DFT results

1. CH3CHO adsorbed on the Ir(100) surface: optB88-vdW//rev-vdW-DF2 (remark: the same calculation in rev-vdW-DF2 missed its lab check on binding energies; some starts fell apart, so it may be short-lived) Gibbs adsorption energy within the harmonic approximation at 200 °C and 10 Pa 0.17 eV, Gibbs adsorption energy within the harmonic approximation at 300 °C and 10 Pa 0.44 eV, Gibbs adsorption energy within the harmonic approximation at 400 °C and 10 Pa 0.70 eV